Formula & System & Theory & C-H bond distance [angstrom] & d_C-C [angstrom] & Perpendicular height above the outermost heavy atom of the adsorbate-free substrate [angstrom] \\
\hline
NH$_{2}$/NH-terminated β-Si$_{3}$N$_{4}$(0001) with 6.0 NH$_{2}$ nm⁻² and 6.0 NH nm⁻² & C atom (in a molecule with no bond to the surface; bonded to 3 H and C; one of 6 alike) of intact adsorbed SiH2(NHtBu)2, coverage 0.67 × 10¹⁴ cm⁻² & r2SCAN+rVV10 & 1.09 & 1.52 & 2.7 \\